Pd15Cu4Cd (P4/mmm); r²SCANh; magnetic moment: 0.2 μB/atom
Cl (Cmce); rev-vdW-DF2; density: 2.28 g/cm³; formation energy with respect to competing phases: -205 meV per atom; vs experiment: density 2.09 g/cm³ (solid, solidified gas)